When the reaction MoF* + H* → Mo* + HF* on Mo/N-terminated β-Mo2N(001) is calculated with rev-vdW-DF2 (remark: the saddle is only one stage's, and another may be higher; DFT didn't follow the whole path), the Mo-F separation at the saddle point for the dissociating bond is 3.84 Å, the F-H bond length in the transition state (forming bond) is 0.96 Å, the ν_imag of the transition state (magnitude, slab frozen) is 47 cm^-1, the net atomic Bader charges summed over the adsorbate in the transition state is -0.12 e and the ZPE difference between transition state and initial state is 0.11 eV.
We ran rev-vdW-DF2 on the ligand-elimination step MoF* + H* → Mo* + HF* on Mo(321) and found that its Mo-F separation at the saddle point for the dissociating bond is 3.87 Å, its F-H bond length in the transition state (forming bond) is 1.15 Å, its ν_imag of the transition state (magnitude, slab frozen) is 828 cm^-1, its net atomic Bader charges summed over the adsorbate in the transition state is -0.56 e and its ZPE difference between transition state and initial state is -0.08 eV.